At the HSE06 level, the (1 0 0) surface plane of TiMo2Ga2 (P4/mbm, no. 127) (10.0 Å thin film) shows a density of states within about 0.2 eV of the Fermi level of 0.517 states/eV per atom.
According to HSE06, the (010) surface of Sr2Bi2O2S3 (C2/m) (7.9 Å film) has an ionization energy of 5.1 eV.
At the PBEsol level, MgTi5N6 (C2/m, no. 12) shows an energy of formation of -1.8 eV/atom.
According to MACE-MPA-0 (machine-learned potential), V2WMo2 (R-3m, no. 166) (remark: without LO-TO splitting) has a top optical phonon of 259 cm-1.
According to PBEsol, the (1 0 1) surface plane of VCo4Al5 (P4/mmm, no. 123) (11.0 Å thin film) has a work function of 4.2 eV.
At the r2SCAN+D3(BJ) level, Se at the O position (Se_O) (site 1 of 2) in MgY2HfO6 (R3, no. 146) (on 1 of 24 sublattice sites) shows a calculated widest gap near the Fermi level of 4.447 eV and a calculated gap between filled and empty levels of 4.447 eV.
At the HSE06 level, LaY4Al5 (P4/mmm) shows a density of states within about 0.2 eV of the Fermi level of 0.290 states/eV per atom.
At the optB88-vdW level, the neutral S vacancy (V_S) (site 4 of 7) in Mo4S7Te (Cm, no. 8) (24 atoms per supercell, pure elements as reference) (remark: doubtful: it includes the strain energy of another functional's geometry) shows a defect formation energy of 3.0 eV.
At the PBEsol level, the (11-20) surface plane of Sc6ReO12 (R-3, no. 148) (9.2 Å thin film) shows an electron affinity of 2.4 eV.
According to HSE06, Fr2NaRhF6 (Fm-3m, no. 225) has a calculated widest gap near the Fermi level of 4.352 eV and a calculated gap between filled and empty levels of 4.352 eV.
At the HSE06 level, the (1 0 0) surface plane of RbKSb2S4 (C2, no. 5) (19.0 Å thin film) shows a calculated smallest direct gap of 2.443 eV.
At the MACE-MPA-0 (machine-learned potential) level, the (1 1 1) surface plane of PtO2 (Pa-3, no. 205) (8.5 Å thin film) shows a surface energy of 1.0 J/m2.
According to r2SCAN, the (0 1 0) surface plane of AuGaS2 (Cc, no. 9) (12.6 Å thin film) has a surface energy of 0.3 J/m2.
At the LDA level, CaSc2Pt3 (P4/mmm, no. 123) shows a density of states within about 0.4 eV of the Fermi level of 0.512 states/eV per atom.
At the MACE-MPA-0 (machine-learned potential) level, BaSr3Cu2Si4O14 (Cm, no. 8) shows a bulk modulus of 83 GPa.
At the r2SCAN level, neutral Se on the Te site (Se_Te) (site 2 of 3) in Ga4Se3Te3 (Cm, no. 8) (simulation box of 30 atoms) shows a mean outward shift of the defect site's first shell of neighbours of -0.099 Å and a largest shift of a host atom of 0.125 Å.
According to PBEsol, LuPt5As (P4/mmm, no. 123) has a density of states within about 0.4 eV of the Fermi level of 0.259 states/eV per atom.
According to PBEsol, Hg4SiSe6 (Cc, no. 9) has a calculated gap between filled and empty levels of 0.053 eV.
At the r2SCAN+rVV10 level, Pt at the Au position (Pt_Au) in AuCu5Zn2 (Pbam, no. 55) (on 1 of 4 sublattice sites) shows a density of states within about 0.4 eV of the Fermi level of 0.276 states/eV per atom.
At the HSE06 level, Co at the Hg position (Co_Hg) in stannite Cu2HgGeS4 (I-42m, no. 121) (on 1 of 4 sublattice sites) shows a calculated widest gap near the Fermi level of 1.386 eV, a calculated gap between filled and empty levels of 1.386 eV, a net spin moment of the cell of 3 μB and a largest spin moment on one atom of 2.608 μB. As measured, undoped Cu2HgGeS4 (high-temperature orthorhombic, Pmn21) has a band gap of 1.6 eV.
At the PBEsol level, La2Rh3AuSb4 (P-4m2, no. 115) shows a density of states within about 0.4 eV of the Fermi level of 0.490 states/eV per atom.
At the PBEsol level, Zr4Os (P-1) shows an elastic Debye temperature of 296.6 K.
At the PET-MAD-S 1.6 (machine-learned potential) level, the neutral La vacancy (V_La) (3-fold site) in La5Ir2Sb (Fmmm, no. 69) (32 atoms per supercell, pure elements as reference) shows a defect formation energy of 1.6 eV.
According to r2SCAN, Li2BaSrSb2 (P-3m1) has a calculated band gap of 1.0 eV.